We ran PBEsol on HSE06 geometries on a defect pair of a Fe atom occupying a Ga lattice site and a Ge atom occupying a Ga lattice site (Fe_{Ga}–Ge_{Ga}) in gallium nitride (charge 0, spin 2, about C1 symmetry, nucleus: N with 1 Ge at 1.83 Å, 2 Ga at 1.95 Å and 1 Fe at 2.10 Å, 2.1 Å from the atom with the most spin) and found that its ¹⁴N isotropic hyperfine coupling constant is 2.82 MHz, its ¹⁴N dipolar HFCC A_dip (A∥ = A_iso + 2A_dip) is 0.73 MHz, its ¹⁴N quadrupole coupling constant e²qQ/h is -1.54 MHz and its net unpaired spin inside the atomic Voronoi polyhedron is 0.076 electrons.
We ran PBEsol on HSE06 geometries on a defect pair of a N atom occupying an O lattice site and a Si atom occupying an Al lattice site (N_{O}–Si_{Al}) in theta-aluminum oxide (charge +1, spin 1/2, on the Al site with 4 O at a mean 1.77 Å and the O site with 3 Al at a mean 1.79 Å, about C1 symmetry, nucleus: N with 1 Si at 1.72 Å and 2 Al at 1.86 to 1.97 Å, part of the defect and with the most spin) and found that its ¹⁴N isotropic hyperfine coupling constant is 19.2 MHz, its ¹⁴N dipolar HFCC A_dip (A∥ = A_iso + 2A_dip) is 35.1 MHz, its ¹⁴N quadrupole coupling constant e²qQ/h is 4.28 MHz and its net unpaired spin inside the atomic Voronoi polyhedron is 0.732 electrons.
When C on N's site next to interstitial H in BN (F-43m) (charge -1, spin 1/2, about Cs symmetry, nucleus: N with 1 H at 1.04 Å and 3 B at 1.53 Å, 2.38 Å from the atom with the most spin) is calculated with HSE06 (remark: this charge is never the stable one), the ¹⁴N isotropic hyperfine coupling constant is 38.4 MHz, the ¹⁴N dipolar HFCC A_dip (A∥ = A_iso + 2A_dip) is 3.57 MHz, the net unpaired spin inside the atomic Voronoi polyhedron is 0.060 electrons, the N_s↑ − N_s↓ in the atom's PAW sphere is 0.012 electrons and the p-projected spin magnetization within the atom's PAW sphere is 0.042 electrons.
We ran HSE06 on a defect pair of a Li atom occupying an Al lattice site and a S atom occupying a N lattice site (Li_{Al}–S_{N}) in aluminum nitride (charge 0, spin 1/2, about Cs symmetry, nucleus: N with 4 Al at 1.89 to 1.90 Å, 2.88 Å from the atom with the most spin) and found that its ¹⁴N isotropic hyperfine coupling constant is 2.54 MHz, its ¹⁴N dipolar HFCC A_dip (A∥ = A_iso + 2A_dip) is 2.09 MHz, its ¹⁴N quadrupole coupling constant e²qQ/h is 0.10 MHz, its η is 0.49, its net unpaired spin inside the atomic Voronoi polyhedron is 0.035 electrons and its N_s↑ − N_s↓ in the atom's PAW sphere is 0.001 electrons.
When interstitial Ag in beta-Si3N4 (P63/m) (charge 0, spin 1/2, about C3h symmetry, nucleus: N with 3 Si at 1.73 to 1.74 Å, 5.23 Å from the atom with the most spin, mean of 3 alike) is calculated with HSE06, the ¹⁴N isotropic hyperfine coupling constant is 1.17 MHz, the ¹⁴N dipolar HFCC A_dip (A∥ = A_iso + 2A_dip) is 0.08 MHz, the ¹⁴N quadrupole coupling constant e²qQ/h is -2.37 MHz, the η is 0.10, the net unpaired spin inside the atomic Voronoi polyhedron is 0.002 electrons and the p-projected spin magnetization within the atom's PAW sphere is 0.001 electrons.
We ran r2SCAN on HSE06 geometries on a defect pair of a B atom occupying a Si lattice site and an O-on-N antisite (B_{Si}–O_{N}) in sinoite (disilicon dinitride oxide) (charge +1, spin 1/2, about C1 symmetry, nucleus: N with 1 B at 1.55 Å and 2 Si at 1.82 to 1.84 Å, with the most spin) (remark: in a test radical the isotropic part was over 25% off the all-electron value) and found that its ¹⁴N isotropic hyperfine coupling constant is 45.6 MHz and its ¹⁴N dipolar HFCC A_dip (A∥ = A_iso + 2A_dip) is 33.4 MHz.
When a defect pair of a Ca atom occupying an Y lattice site and a N atom occupying an O lattice site (Ca_{Y}–N_{O}) in cubic yttria (Ia-3) (charge +1, spin 1/2, on the Y site with 6 O at a mean 2.28 Å, about C1 symmetry, nucleus: N with 1 O at 1.39 Å, 1 Ca at 2.36 Å and 2 Y at 2.45 to 2.61 Å, part of the defect and with the most spin) is calculated with PBEsol on HSE06 geometries, the ¹⁴N isotropic hyperfine coupling constant is 14.5 MHz, the ¹⁴N dipolar HFCC A_dip (A∥ = A_iso + 2A_dip) is 31.1 MHz, the ¹⁴N quadrupole coupling constant e²qQ/h is -6.94 MHz and the net unpaired spin inside the atomic Voronoi polyhedron is 0.651 electrons.
We ran PBEsol on HSE06 geometries on a defect pair of a Cl atom occupying a C lattice site and a N atom occupying a C lattice site (Cl_{C}–N_{C}) in 4H-silicon carbide (P6_3mc) (4H polytype, charge -1, spin 1/2, on the hexagonal site of C and the hexagonal site of C, about C1 symmetry, nucleus: N with 3 Si at 1.75 to 1.78 Å, part of the defect, 3.54 Å from the atom with the most spin) and found that its ¹⁴N isotropic hyperfine coupling constant is 1.57 MHz, its ¹⁴N dipolar HFCC A_dip (A∥ = A_iso + 2A_dip) is 0.09 MHz, its ¹⁴N quadrupole coupling constant e²qQ/h is -1.91 MHz and its net unpaired spin inside the atomic Voronoi polyhedron is 0.003 electrons.
When N on O's site next to Sn on Hf's site in monoclinic HfO2 (P21/c) (charge 0, spin 1/2, on the O site with 3 Hf at a mean 2.08 Å, about C1 symmetry, nucleus: N with 1 Sn at 2.06 Å and 2 Hf at 2.16 to 2.19 Å, part of the defect and with the most spin) is calculated with PBEsol on HSE06 geometries (remark: this charge is never the stable one), the ¹⁴N isotropic hyperfine coupling constant is 17.3 MHz, the ¹⁴N dipolar HFCC A_dip (A∥ = A_iso + 2A_dip) is 34.9 MHz, the ¹⁴N quadrupole coupling constant e²qQ/h is 5.18 MHz and the net unpaired spin inside the atomic Voronoi polyhedron is 0.807 electrons.